First-principles data

Within dielectric-dependent range-separated hybrid r2SCAN, an adatom of Ni on free-standing monolayer 2H-WS2 is found to have a lowest-energy charge state for a mid-gap Fermi level of 0.00 e, a highest thermodynamically stable charge state of 1 e and a most negative thermodynamically stable charge of 0.00 e. Within PBEsol on r2SCAN geometries, Ag solute atom at an Ru lattice site near the I1 SF on (0001) of ruthenium (space group P6_3/mmc) (remark: not checked against measurements; the reference site may not be converged) is found to have a ΔE_seg (site adjacent to the fault plane, nearest position, negative = segregation favored) of -0.430 eV. an adatom of Ge on free-standing monolayer GeSe (puckered) was studied in HSE06 (remark: an unsure charge correction; a charge is only barely stable; such values missed their lab check), where its E(-/2-) - E_VBM equals 1.87 eV, its E_CBM - E(-/2-) equals 0.04 eV and its absolute (-1/-2) transition level (vacuum level = 0) equals -3.24 eV. Within rev-vdW-DF2, lone bismuth atom on a free-standing one-layer 1H-TaS2 membrane with one vacant S column (two S atoms missing) (adsorbed state, relaxed) (remark: the same calculation in r2SCAN+rVV10 missed its lab check) is found to have an out-of-plane distance from the centre plane of the sheet of 2.46 angstrom. Within r2SCAN+rVV10, the reaction Br* + H* → HBr(g) (recombinative desorption) at two neighbouring rebonded atoms at a step's foot (Si-Br and Si-H) on otherwise H-covered Si(001)-2×1 with rebonded SB steps (4.73 nm² cell) (remark: not checked against measurements) is found to have a ΔE to the non-interacting products (reaction energy) of 3.25 eV, a reaction energy to the adsorbed products, before desorption of 2.92 eV and a desorption energy of the gaseous product of 0.33 eV. Within HSE06 on r2SCAN geometries, an In atom (bonded to 6 O; 3.68 Å from the defect) at an O vacancy holding one H (charge +1; as H on metal; the missing O was bonded to 2 In and 2 Zn; nearest metals Zn at 1.8 Å, In at 2.2 Å, In at 2.4 Å, Zn at 2.6 Å and Zn at 3.0 Å) in amorphous In-Zn-O with In:Zn = 1:3 (remark: such values missed their lab check, which had only other elements; a learned potential made the glass) is found to have a ¹¹⁵In NMR quadrupolar coupling parameter C_Q of 118 MHz. Within PBEsol, the band of the wag of NH2 bonded to Hf and Si (one mode per cell) at the reacting site after the step N-H* + Hf(NEtMe)4 → N-Hf(NEtMe)3* + HNEtMe on β-Si3N4(0001) (NH2: 6.0 nm⁻², NH: 6.0 nm⁻²) (cell area 1.5 nm²) (remark: not checked against measurements; the product may have lower forms; rough, from few k-points) is found to have an infrared intensity per cell, sum of the two in-plane polarizations of 200 km/mol. Within rev-vdW-DF2, O_Ti in Ti5Si3(0001) (Si/Ti-terminated, site depth 3.8 Å) (relaxed O position: off-site) is found to have an O z-coordinate relative to the top atoms of the clean slab (positive towards vacuum) of -4.46 angstrom, an off-centre displacement of the oxygen atom of 1.38 angstrom, a closest oxygen–silicon contact distance of 1.76 angstrom, a closest oxygen–titanium contact distance of 2.04 angstrom, a Bader charge on O of -1.46 e and a largest atomic displacement in the host lattice of 0.30 angstrom. a single Ir adatom on α-cristobalite SiO2(101) with 4.9 NH2 per nm² (unreacted with the surface) was studied in HSE06+D3(BJ)//r2SCAN+rVV10 (remark: the same calculation in r2SCAN+rVV10 missed its lab check; the surface is metastable, as it has a lower form), where its Eb = E_slab + E_atom − E_slab+atom equals 2.88 eV. cleavage of adsorbed AlI3 into adsorbed AlI2 and I on IrAl(110) was studied in non-spin-polarized r2SCAN+rVV10//rev-vdW-DF2 in VASP (remark: the same calculation in rev-vdW-DF2 missed its lab check; these minima needn't be the lowest), where its forward energy barrier measured from the nearest reactant-side minimum along the reaction path equals 0.008 eV and its reverse reaction barrier, Eb,rev, from the minimum reached by downhill relaxation from the TS to the product side equals 0.109 eV. Within ωB97M-V/SMD//B3LYP-D4, the first transition state in the aqueous oxidation of the Si-Si bond of Si(OH)3-SiH3 (a cluster model of silicon) by H2O2 (no further explicit waters, etchant at 1 mol/L, multistep oxidation; at this point: Si-O forms and H transfer) is found to have a Si(central)–Si(leaving) Wiberg index of 0.90, an IAO-derived charge of the silicon center of 1.52 e, a q_IAO(leaving Si) of 0.32 e and a Si-O WBO (bond being formed) of 0.27. A substitutional titanium impurity at the hafnium site (Ti_Hf) in m-hafnium oxide (charge -1, spin 1/2, about C1 symmetry, nucleus: Hf with 7 O at 2.04 to 2.29 Å, 3.22 Å from the atom with the most spin) was studied in r2SCAN on HSE06 geometries, where its spin density integrated over the atom's Voronoi cell equals 0.001 electrons. Within rev-vdW-DF2, an ordered monolayer of the thiol C4H10S (R-SH → RS* + ½ H2, R = butyl) on Ir(111) (clean surface) (molecules packed at 5.24 per nm², 1 to a cell) is found to have a gauche defect count of the molecular tails of 0 per cell, an avg. no. of bonds to substrate of 3 per molecule and an average length of the bonds between the molecule's sulfur and surface iridium of 2.55 angstrom. The reaction Mo(CO)6 → Mo(CO)5* + CO* at a full inhibitor layer of trimethoxy(propyl)silane (bound by Si(nPr)(OMe)3 → SiC5H13O2* + CH2O* + ½ H2; 2.0 per nm²) on bare (110) face of tungsten (cell footprint 1.48 nm², gas pressure set to 10 Pa) was studied in transition-state theory on optB88-vdW//r2SCAN+rVV10 (remark: not checked against measurements; a higher saddle may lie on the way; other bonds change too; the inhibitors move aside, over an unknown barrier; the product can fall back, so it assumes a further step that takes 1 s; with estimated vibrations), where its log10(r_net / s⁻¹) per site at 150 °C, competing reactions neglected equals -0.8, its log10(r_net / s⁻¹) per site at 250 °C, competing reactions neglected equals -3.7 and its log10(r_net / s⁻¹) per site at 350 °C, competing reactions neglected equals -5.6. the gas-phase reaction e + SbI3 → SbI2 + I⁺ + 2e was studied in ωB97M-V//ωB97X-D3(BJ) (remark: not checked against measurements), where its thermochemical threshold at 0 K equals 12.25 eV. In/W co-substituted anatase TiO2 with 2 In and 1 W on the Ti sublattice per 8 f.u. (stress-free P1 structure, lowest-energy arrangement identified, parent anatase axes, a ≤ b) was studied in r2SCAN+rVV10 (remark: not checked against measurements), where its lattice parameter along the a axis equals 3.837 angstrom, its cell length b equals 3.848 angstrom, its cell length c equals 9.966 angstrom, its cell volume per formula unit equals 36.78 Å3 and its maximum absolute deviation of the lattice angles α, β, γ from 90° equals 0.5 degrees. Within RPBE, the vacancy-mediated jump of one Ir solute atom into an adjacent vacant Mo site in molybdenum (space group Im-3m) (jump vector (0.5, 0.5, 0.5) in fractional coordinates, jump length 2.73 Å) (remark: not checked against measurements) is found to have a migration energy Em of 0.96 eV. Within r2SCAN + T-matrix and Boltzmann transport, a vacant Zn lattice site in indium gallium zinc oxide (space group R3m) (ordered structure, -2 charge state, defect concentration 1×10²⁰ cm⁻³, electron-phonon scattering neglected) (remark: this method missed its lab check on dopants that give free carriers; the defect's scattering is probably a little low; the real, disordered material conducts heat much less well; a lower structure may have been missed; this charge state may not be the stable one) is found to have a mean defect scattering rate of 0.5 THz phonons of 0.056 ns⁻¹, a mean defect scattering rate of 1 THz phonons of 0.88 ns⁻¹, a mean defect scattering rate of 1.5 THz phonons of 5.4 ns⁻¹, a mean defect scattering rate of 2 THz phonons of 22 ns⁻¹, a mean defect scattering rate of 3 THz phonons of 66 ns⁻¹ and a mean defect scattering rate of 4 THz phonons of 85 ns⁻¹. Within PBE0-D3(BJ)//ωB97X-D3(BJ), the gas-phase dissociation TaEtCl4 → TaEtCl3 + Cl (remark: not checked against measurements) is found to have a bond cleavage energy at 0 K of 3.86 eV. Cl substituting for Ru at the Σ5 (210)[001] symmetric tilt grain boundary in RuAl with the CsCl structure (1 solute atom per 1.19 nm²) was studied in PBEsol (remark: not checked against measurements), where its min E_seg vs. substitutional solute in bulk RuAl (E_seg < 0: segregation favored) equals -1.45 eV. Within B2GP-PLYP-D3(BJ)//ωB97X-D3(BJ), gas-phase SiH3⁺ formation via e⁻ + Rh(SiH3)(CO) → Rh(CO) + SiH3⁺ + 2e⁻ (remark: not checked against measurements) is found to have a thermochemical threshold at 0 K of 11.08 eV. anatase TiO2(101) after O-to-Cl exchange of 1.7 O atoms/nm² (2 Cl per O removed), starting from the clean surface (1.16 nm² surface cell) was studied in r2SCAN+rVV10, where its shift of the vacuum level from the unmodified surface, relative to the potential deep in the slab equals 0.83 eV. the gas-phase dissociative electron attachment e⁻ + TiCpMe → TiMe + Cp⁻ was studied in CCSD(T)//ωB97X-D3(BJ) (remark: not checked against measurements), where its thermochemical threshold at 0 K equals 2.84 eV. Within rev-vdW-DF2, subsurface interstitial H under the Ru/Si-terminated CsCl-type RuSi(110) surface (the most weakly bound atom of an adsorbed layer of 9.6 H atoms/nm² (7 per cell), with the others left on the surface, most stable site 2.15 to 4.3 Å deep) is found to have a lowest of the three H normal-mode frequencies in a rigid host of 585 cm⁻¹, an intermediate frequency among the three frozen-host vibrational modes of the hydrogen atom of 1153 cm⁻¹ and a highest of the three H normal-mode frequencies in a rigid host of 1653 cm⁻¹. Within ωB97M-V//ωB97X-D3(BJ), the unimolecular decomposition RuF2(OH)⁻ → F + RuF(OH)⁻ in vacuum (remark: not checked against measurements; a ground state's spin is unsure) is found to have a dissociation energy (T = 0 K) of 4.16 eV. the gas-phase dissociation InMe2(PH3) → InMe2 + PH3 was studied in CCSD(T)//ωB97X-D3(BJ) (remark: not checked against measurements), where its bond cleavage energy at 0 K equals 0.23 eV. Within r²SCAN, amorphous In2O3 containing an H_i defect (N = 180 atoms, sample 3, EF − E_CBM = 0, with respect to ½H2) (remark: a learned potential made the glass; the activation energy is too high, to judge by measurements) is found to have a combined formation (lowest) and long-range migration energy, E_f + Eb, in the +1 charge state of -0.45 eV. the gas-phase dissociation InMeCl → InCl + CH3 was studied in PBE0-D3(BJ)//ωB97X-D3(BJ) (remark: not checked against measurements), where its bond cleavage energy at 0 K equals 0.62 eV. Within PBEsol, 6.25 cat.% Mo-doped tetragonal HfO2 (P42/nmc) with compensating vacancies on 3.12% of cation sites (relaxed lattice parameters and positions (zero stress), one Hf29Mo2O64 SQS, no configurational averaging) (remark: the same calculation in r2SCAN+rVV10 missed its lab check; the tetragonal cell is distorted, and is tetragonal only on average) is found to have an energy difference from the polar Pca2_1 phase, E − E(Pca2_1) of 25.9 meV per formula unit. the aqueous reaction H2O2 + H8OSi4 (SMILES O[SiH]1[SiH2][SiH2][SiH2]1) → H2O + H8O2Si4 (SMILES O[SiH]1O[SiH2][SiH2][SiH2]1) (purely implicit solvation in pure water, undissociated molecules at 1 M) was studied in ωB97M-V/C-PCM//B3LYP-D4 (remark: checked against only a few measurements), where its change in Gibbs energy on reaction at 25 °C equals -550.9 kJ/mol. Within HSE06 on r2SCAN geometries, an O atom (bonded to 1 In and 3 Zn at 1.91 to 2.11 Å) in amorphous In-Ga-Zn oxide (In:Ga:Zn = 2:1:2) (defect-free, quenched sample 3) (remark: such values missed their lab check; a learned potential made the glass) is found to have a ¹⁷O quadrupole coupling constant (C_Q) of -1.36 MHz. Within r2SCAN-D4//ωB97X-D3(BJ), the gas-phase dissociative ionization e⁻ + RuMeCl3 → RuMeCl2 + Cl⁺ + 2 e⁻ (remark: not checked against measurements; a ground state's spin is unsure) is found to have a thermochemical threshold at 0 K of 15.79 eV.